Calculated properties

Formula & Case & Functional & Remark & Result \\
\hline
aqueous cleavage of the Si-Si bond of Si(OH)-Si at a corner of a ten-atom cage cut from silicon and capped with H, as on a (111) face (a cluster model of silicon) by F⁻ & 3 further explicit waters, etchant at 1 mol/L, associative path & LC-ωPBE-D3(BJ)/SMD//B3LYP-D4 & this method missed its lab check; no saddle was found, so a constrained structure stands in for it & Gibbs energy change from the separated reactants to transition state 2 (Si–Si bond scission) at 25 °C 86.1 kJ/mol \\
cleavage of the Si–H bond in the Si(OSiH$_{3}$)$_{3}$–H cluster model of native silicon oxide by HF$_{2}$⁻ in aqueous solution & 3 further explicit waters, etchant at 1 mol/L, associative path & LC-ωPBE-D3(BJ)/SMD//B3LYP-D4 & this method missed its lab check; in ωB97M-V/SMD it lies below a neighboring minimum, so is no barrier from that side & relative free energy of TS2 at 25 °C (Si-O cleavage, separated reactants taken as zero) 71.3 kJ/mol \\
the aqueous cleavage of the B-O bond of [B(OH)F2-OSiH3]⁻ (a cluster model of borosilicate glass) by HF2⁻ & 3 further explicit waters, etchant at 1 mol/L, dissociative path & ωB97M-V/SMD//B3LYP-D4 & this method missed its lab check; no saddle was found, so a constrained structure stands in for it; continuum solvation is poor at so high a charge & G(TS2) − ΣG(isolated reactants) for the B–F bond-forming step at 25 °C 86.4 kJ/mol \\
aqueous-phase reaction of F⁻ with Si(SiH$_{3}$)$_{2}$(OH)-SiH$_{3}$ (Si cluster model) that breaks the Si-Si bond & 6 further explicit waters, etchant at 1 mol/L, associative path & LC-ωPBE-D3(BJ)/SMD//B3LYP-D4 & this method missed its lab check; no saddle was found, so a constrained structure stands in for it & Gibbs energy change from the separated reactants to transition state 2 (Si–Si bond scission) at 25 °C 82.7 kJ/mol \\
the aqueous cleavage of the B-O bond of BF2-OSi(OH)3 (a cluster model of borosilicate glass) by water (helped by H3PO4) & 3 further explicit waters, etchant at 1 mol/L, associative path & ωB97M-V/C-PCM//B3LYP-D4 & this method missed its lab check; in ωB97M-V/SMD it lies below a neighboring minimum, so is no barrier from that side & Gibbs free energy of TS2 (2 H transfers) relative to the separated reactants at 25 °C -15.0 kJ/mol \\
solution-phase Si-Si bond oxidation of SiF$_{3}$-SiH$_{3}$ (Si cluster model, oxidizer: H$_{2}$O$_{2}$, solvent: water) & 3 further explicit waters, etchant at 1 mol/L, multistep oxidation & ωB97M-V/C-PCM//B3LYP-D4 & this method missed its lab check; in ωB97M-V/SMD it lies below a neighboring minimum, so is no barrier from that side & ΔG of TS2 vs. separated reactants (H transfer, 25 °C) 34.4 kJ/mol \\
the aqueous cleavage of the Si-N bond of Si(NH2)(OH)2-NHSiH3 (a cluster model of silicon nitride) by HF2⁻ & 3 further explicit waters, etchant at 1 mol/L, associative path & ωB97M-V/SMD//B3LYP-D4 & this method missed its lab check; in ωB97M-V/SMD it lies below a neighboring minimum, so is no barrier from that side & ΔG of TS2 vs. separated reactants (H transfer, 25 °C) 25.9 kJ/mol; ΔG‡ for H transfer via TS3 measured from the separated reactants at 25 °C 24.6 kJ/mol \\
B-N bond breaking by F⁻(aq) in SiBN modeled as a B(OH)$_{2}$-NHSiH$_{3}$ cluster & 3 further explicit waters, etchant at 1 mol/L, associative path & PBE0-D3(BJ)/SMD//B3LYP-D4 & this method missed its lab check; in ωB97M-V/SMD it lies below a neighboring minimum, so is no barrier from that side & ΔG of TS2 vs. separated reactants (H transfer, 25 °C) 59.9 kJ/mol \\
Si-N bond breaking by H2O (H$_{3}$PO$_{4}$-assisted, aqueous, Si3N4 cluster model Si(NH$_{2}$)$_{2}$F-N(SiH$_{3}$)$_{2}$) & 3 further explicit waters, etchant at 1 mol/L, associative path & PBE0-D3(BJ)/SMD//B3LYP-D4 & this method missed its lab check; in ωB97M-V/SMD it lies below a neighboring minimum, so is no barrier from that side & ΔG of TS2 vs. separated reactants (H transfer, 25 °C) -3.6 kJ/mol; G(TS5) − G(separated reactants) for H transfer at 25 °C -52.9 kJ/mol \\
the aqueous cleavage of the Mo-O bond of MoO2(OH)-OMoO2OH (a cluster model of MoO3) by NH3 & 3 further explicit waters, etchant at 1 mol/L, a path on which the metal first binds the new group & r2SCAN-D4/SMD//B3LYP-D4 & this method missed its lab check; the vibrations don't confirm a saddle; includes the metal's uptake of water; the metal may hold too few waters; forms with a further bridge, which can be much lower, were left out & relative free energy of TS2 at 25 °C (Mo-O cleavage, separated reactants taken as zero) -2.7 kJ/mol \\
the aqueous cleavage of the Si-O bond of Si(OSiH3)F2-OSiH3 (a cluster model of SiO2) by HF & 2 further explicit waters, etchant at 1 mol/L, associative path & ωB97M-V/SMD//B3LYP-D4 & this method missed its lab check; in ωB97M-V/SMD it lies below a neighboring minimum, so is no barrier from that side & ΔG of TS2 vs. separated reactants (H transfer, 25 °C) 33.6 kJ/mol; Gibbs free energy of TS3 (Si-O bond cleavage) relative to the separated reactants at 25 °C 38.7 kJ/mol \\
water-induced Si–F scission in SiH$_{3}$-F under aqueous conditions & 3 further explicit waters, in pure water, associative path & ωB97M-V/SMD//B3LYP-D4 & this method missed its lab check; in ωB97M-V/SMD it lies below a neighboring minimum, so is no barrier from that side & Gibbs free energy of TS2 (2 H transfers) relative to the separated reactants at 25 °C 62.5 kJ/mol; Gibbs free energy of the third transition state (Si–F cleavage with 2 H transfers) relative to the separated reactants at 25 °C 63.0 kJ/mol \\